RhPdPt intermetallic (space group P3m1)
functional: DFT-r2SCAN
ħω_p: 7.15 eV
root-mean-square Fermi velocity: 4.59 ×10⁵ m/s
interconnect figure of merit ρλ: 5.12 ×10⁻¹⁶ Ω m²
minimum plasma energy ħω_p: 6.52 eV
largest intraband plasma frequency: 7.44 eV
figure of merit ρλ along the optimal transport axis: 4.60 ×10⁻¹⁶ Ω m²

La5Mg4Al (space group P4/mmm)
functional: DFT-r2SCAN
ħω_p: 2.37 eV
root-mean-square Fermi velocity: 2.98 ×10⁵ m/s
interconnect figure of merit ρλ: 29.0 ×10⁻¹⁶ Ω m²
minimum plasma energy ħω_p: 1.44 eV
largest intraband plasma frequency: 2.72 eV
figure of merit ρλ along the optimal transport axis: 22.4 ×10⁻¹⁶ Ω m²

Pd13Bi3 intermetallic (space group Amm2)
functional: DFT-r2SCAN
ħω_p: 2.60 eV
root-mean-square Fermi velocity: 3.30 ×10⁵ m/s
interconnect figure of merit ρλ: 26.0 ×10⁻¹⁶ Ω m²
minimum plasma energy ħω_p: 2.36 eV
largest intraband plasma frequency: 2.97 eV
figure of merit ρλ along the optimal transport axis: 21.1 ×10⁻¹⁶ Ω m²

YSc2Sn intermetallic (space group P4/mmm)
functional: DFT-r2SCAN
ħω_p: 3.17 eV
root-mean-square Fermi velocity: 3.91 ×10⁵ m/s
interconnect figure of merit ρλ: 20.2 ×10⁻¹⁶ Ω m²
minimum plasma energy ħω_p: 2.99 eV
largest intraband plasma frequency: 3.26 eV
figure of merit ρλ along the optimal transport axis: 19.1 ×10⁻¹⁶ Ω m²

ordered Zr0.75Ti0.25N (space group Pm-3m)
functional: DFT-r2SCAN
ħω_p: 6.95 eV
root-mean-square Fermi velocity: 7.46 ×10⁵ m/s
interconnect figure of merit ρλ: 7.96 ×10⁻¹⁶ Ω m²

ScMg5 (space group Cmmm)
functional: DFT-r2SCAN
ħω_p: 4.73 eV
root-mean-square Fermi velocity: 6.09 ×10⁵ m/s
interconnect figure of merit ρλ: 14.7 ×10⁻¹⁶ Ω m²
minimum plasma energy ħω_p: 4.11 eV
largest intraband plasma frequency: 5.46 eV
figure of merit ρλ along the optimal transport axis: 12.2 ×10⁻¹⁶ Ω m²

Ba3Cu4P4 (space group P-3m1)
functional: DFT-r2SCAN
ħω_p: 2.52 eV
root-mean-square Fermi velocity: 3.51 ×10⁵ m/s
interconnect figure of merit ρλ: 30.1 ×10⁻¹⁶ Ω m²
minimum plasma energy ħω_p: 0.22 eV
largest intraband plasma frequency: 3.09 eV
figure of merit ρλ along the optimal transport axis: 20.1 ×10⁻¹⁶ Ω m²

Ac2Au4ZnSi3 (space group P-4m2)
functional: DFT-r2SCAN
ħω_p: 4.55 eV
root-mean-square Fermi velocity: 6.59 ×10⁵ m/s
interconnect figure of merit ρλ: 16.8 ×10⁻¹⁶ Ω m²
minimum plasma energy ħω_p: 3.72 eV
largest intraband plasma frequency: 4.91 eV
figure of merit ρλ along the optimal transport axis: 14.0 ×10⁻¹⁶ Ω m²

Au7Zn2Al intermetallic (space group P3m1)
functional: DFT-r2SCAN
ħω_p: 7.42 eV
root-mean-square Fermi velocity: 11.0 ×10⁵ m/s
interconnect figure of merit ρλ: 10.2 ×10⁻¹⁶ Ω m²
minimum plasma energy ħω_p: 6.67 eV
largest intraband plasma frequency: 7.77 eV
figure of merit ρλ along the optimal transport axis: 9.53 ×10⁻¹⁶ Ω m²

CaYCuGa (space group F-43m)
functional: DFT-r2SCAN
ħω_p: 4.78 eV
root-mean-square Fermi velocity: 5.76 ×10⁵ m/s
interconnect figure of merit ρλ: 13.3 ×10⁻¹⁶ Ω m²

Mn2Fe5Al (space group I4/mmm)
functional: DFT-r2SCAN
ħω_p: 2.94 eV
root-mean-square Fermi velocity: 3.24 ×10⁵ m/s
interconnect figure of merit ρλ: 21.3 ×10⁻¹⁶ Ω m²
minimum plasma energy ħω_p: 2.18 eV
largest intraband plasma frequency: 3.26 eV
figure of merit ρλ along the optimal transport axis: 17.5 ×10⁻¹⁶ Ω m²

WRu3 intermetallic (space group Imm2)
functional: DFT-r2SCAN
ħω_p: 6.40 eV
root-mean-square Fermi velocity: 5.37 ×10⁵ m/s
interconnect figure of merit ρλ: 6.77 ×10⁻¹⁶ Ω m²
minimum plasma energy ħω_p: 5.99 eV
largest intraband plasma frequency: 6.77 eV
figure of merit ρλ along the optimal transport axis: 6.24 ×10⁻¹⁶ Ω m²

ScZrFeSi2 (space group C2/m)
functional: DFT-r2SCAN
ħω_p: 1.60 eV
root-mean-square Fermi velocity: 2.00 ×10⁵ m/s
interconnect figure of merit ρλ: 42.0 ×10⁻¹⁶ Ω m²
minimum plasma energy ħω_p: 1.47 eV
largest intraband plasma frequency: 1.69 eV
figure of merit ρλ along the optimal transport axis: 38.6 ×10⁻¹⁶ Ω m²

Ba3Sr2Mg3 intermetallic (space group Immm)
functional: DFT-r2SCAN
ħω_p: 2.37 eV
root-mean-square Fermi velocity: 3.96 ×10⁵ m/s
interconnect figure of merit ρλ: 37.2 ×10⁻¹⁶ Ω m²
minimum plasma energy ħω_p: 1.70 eV
largest intraband plasma frequency: 3.09 eV
figure of merit ρλ along the optimal transport axis: 23.8 ×10⁻¹⁶ Ω m²

WRhPt2 (space group I-4m2)
functional: DFT-r2SCAN
ħω_p: 5.24 eV
root-mean-square Fermi velocity: 4.85 ×10⁵ m/s
interconnect figure of merit ρλ: 9.28 ×10⁻¹⁶ Ω m²
minimum plasma energy ħω_p: 5.20 eV
largest intraband plasma frequency: 5.25 eV
figure of merit ρλ along the optimal transport axis: 9.02 ×10⁻¹⁶ Ω m²

scandium zirconium phosphide (Sc2ZrP) (space group Cmcm)
functional: DFT-r2SCAN
ħω_p: 1.79 eV
root-mean-square Fermi velocity: 2.12 ×10⁵ m/s
interconnect figure of merit ρλ: 36.0 ×10⁻¹⁶ Ω m²
minimum plasma energy ħω_p: 0.96 eV
largest intraband plasma frequency: 2.62 eV
figure of merit ρλ along the optimal transport axis: 17.7 ×10⁻¹⁶ Ω m²

cerium nickel palladium hydride (CeNi4PdH7) (space group F-43m)
functional: DFT-r2SCAN
ħω_p: 1.34 eV
root-mean-square Fermi velocity: 1.65 ×10⁵ m/s
interconnect figure of merit ρλ: 72.2 ×10⁻¹⁶ Ω m²
transport spin polarisation: -22 %

BaAg2Ga2 intermetallic (space group I4/mmm)
functional: DFT-r2SCAN
ħω_p: 4.34 eV
root-mean-square Fermi velocity: 6.28 ×10⁵ m/s
interconnect figure of merit ρλ: 19.1 ×10⁻¹⁶ Ω m²
minimum plasma energy ħω_p: 3.95 eV
largest intraband plasma frequency: 5.02 eV
figure of merit ρλ along the optimal transport axis: 16.3 ×10⁻¹⁶ Ω m²

CrFeCo2 (space group P4/mmm)
functional: DFT-r2SCAN
ħω_p: 3.95 eV
root-mean-square Fermi velocity: 3.14 ×10⁵ m/s
interconnect figure of merit ρλ: 11.9 ×10⁻¹⁶ Ω m²
minimum plasma energy ħω_p: 3.93 eV
largest intraband plasma frequency: 3.98 eV
figure of merit ρλ along the optimal transport axis: 11.2 ×10⁻¹⁶ Ω m²

lanthanum gallium germanide (La2GaGe3) (space group Fmmm)
functional: DFT-r2SCAN
ħω_p: 3.77 eV
root-mean-square Fermi velocity: 5.50 ×10⁵ m/s
interconnect figure of merit ρλ: 20.3 ×10⁻¹⁶ Ω m²
minimum plasma energy ħω_p: 3.32 eV
largest intraband plasma frequency: 4.46 eV
figure of merit ρλ along the optimal transport axis: 16.0 ×10⁻¹⁶ Ω m²

Fe2Rh4ZnAl (space group P4/mmm)
functional: DFT-r2SCAN
ħω_p: 4.22 eV
root-mean-square Fermi velocity: 9.56 ×10⁵ m/s
interconnect figure of merit ρλ: 28.3 ×10⁻¹⁶ Ω m²
minimum plasma energy ħω_p: 4.21 eV
largest intraband plasma frequency: 4.22 eV
figure of merit ρλ along the optimal transport axis: 28.1 ×10⁻¹⁶ Ω m²

Nb14MoPt (space group P4/mmm)
functional: DFT-r2SCAN
ħω_p: 6.34 eV
root-mean-square Fermi velocity: 5.68 ×10⁵ m/s
interconnect figure of merit ρλ: 7.44 ×10⁻¹⁶ Ω m²
minimum plasma energy ħω_p: 6.25 eV
largest intraband plasma frequency: 6.38 eV
figure of merit ρλ along the optimal transport axis: 7.32 ×10⁻¹⁶ Ω m²

titanium germanide (Ti2Ge) (space group Pnma)
functional: DFT-r2SCAN
ħω_p: 1.42 eV
root-mean-square Fermi velocity: 1.41 ×10⁵ m/s
interconnect figure of merit ρλ: 37.7 ×10⁻¹⁶ Ω m²
minimum plasma energy ħω_p: 1.05 eV
largest intraband plasma frequency: 1.75 eV
figure of merit ρλ along the optimal transport axis: 26.9 ×10⁻¹⁶ Ω m²

Sc2HfRu2 intermetallic (space group Cmmm)
functional: DFT-r2SCAN
ħω_p: 3.94 eV
root-mean-square Fermi velocity: 5.41 ×10⁵ m/s
interconnect figure of merit ρλ: 18.1 ×10⁻¹⁶ Ω m²
minimum plasma energy ħω_p: 3.33 eV
largest intraband plasma frequency: 4.71 eV
figure of merit ρλ along the optimal transport axis: 12.5 ×10⁻¹⁶ Ω m²

yttrium iridium copper germanide (YIrCuGe2) (space group I-4m2)
functional: DFT-r2SCAN
ħω_p: 4.49 eV
root-mean-square Fermi velocity: 4.25 ×10⁵ m/s
interconnect figure of merit ρλ: 12.8 ×10⁻¹⁶ Ω m²
minimum plasma energy ħω_p: 3.84 eV
largest intraband plasma frequency: 5.55 eV
figure of merit ρλ along the optimal transport axis: 8.82 ×10⁻¹⁶ Ω m²

Ba2MgPt2Sn3 intermetallic (space group Cm)
functional: DFT-r2SCAN
ħω_p: 3.05 eV
root-mean-square Fermi velocity: 5.07 ×10⁵ m/s
interconnect figure of merit ρλ: 29.3 ×10⁻¹⁶ Ω m²
minimum plasma energy ħω_p: 2.36 eV
largest intraband plasma frequency: 3.97 eV
figure of merit ρλ along the optimal transport axis: 17.2 ×10⁻¹⁶ Ω m²

MgCoSn (space group P4/nmm)
functional: DFT-r2SCAN
ħω_p: 2.83 eV
root-mean-square Fermi velocity: 3.83 ×10⁵ m/s
interconnect figure of merit ρλ: 24.9 ×10⁻¹⁶ Ω m²
minimum plasma energy ħω_p: 2.15 eV
largest intraband plasma frequency: 3.12 eV
figure of merit ρλ along the optimal transport axis: 21.3 ×10⁻¹⁶ Ω m²

SrPd4In2 (space group I4/mcm)
functional: DFT-r2SCAN
ħω_p: 4.52 eV
root-mean-square Fermi velocity: 5.75 ×10⁵ m/s
interconnect figure of merit ρλ: 14.8 ×10⁻¹⁶ Ω m²
minimum plasma energy ħω_p: 4.03 eV
largest intraband plasma frequency: 5.36 eV
figure of merit ρλ along the optimal transport axis: 10.2 ×10⁻¹⁶ Ω m²

cobalt iron sulfide (Co3FeS8) (space group R-3)
functional: DFT-r2SCAN
ħω_p: 1.97 eV
root-mean-square Fermi velocity: 2.61 ×10⁵ m/s
interconnect figure of merit ρλ: 36.1 ×10⁻¹⁶ Ω m²
minimum plasma energy ħω_p: 1.95 eV
largest intraband plasma frequency: 2.01 eV
figure of merit ρλ along the optimal transport axis: 33.9 ×10⁻¹⁶ Ω m²

Ag3MnF8 (space group R-3)
functional: r2SCAN+U
ħω_p: 1.16 eV
root-mean-square Fermi velocity: 1.24 ×10⁵ m/s
interconnect figure of merit ρλ: 50.0 ×10⁻¹⁶ Ω m²
minimum plasma energy ħω_p: 0.87 eV
largest intraband plasma frequency: 1.28 eV
figure of merit ρλ along the optimal transport axis: 44.9 ×10⁻¹⁶ Ω m²

barium nickel phosphide (Ba2NiP3) (space group P21/c)
functional: DFT-r2SCAN
ħω_p: 1.86 eV
root-mean-square Fermi velocity: 2.57 ×10⁵ m/s
interconnect figure of merit ρλ: 40.9 ×10⁻¹⁶ Ω m²
minimum plasma energy ħω_p: 1.19 eV
largest intraband plasma frequency: 2.41 eV
figure of merit ρλ along the optimal transport axis: 27.2 ×10⁻¹⁶ Ω m²

Hf2Pt3 intermetallic (space group Cmcm)
functional: DFT-r2SCAN
ħω_p: 4.21 eV
root-mean-square Fermi velocity: 5.28 ×10⁵ m/s
interconnect figure of merit ρλ: 15.5 ×10⁻¹⁶ Ω m²
minimum plasma energy ħω_p: 3.87 eV
largest intraband plasma frequency: 4.41 eV
figure of merit ρλ along the optimal transport axis: 13.8 ×10⁻¹⁶ Ω m²